Calculated properties

monoclinic Sn1 Te5 Y5 (C2/m), point defect H_i; r²SCAN+rVV10; H–host binding energy for a single guest atom: -0.41 eV; ΔV_rel(H_i): 6.1 Å³; M_tot(host cell + one H atom) − M_tot(host cell): 0.00 μ_B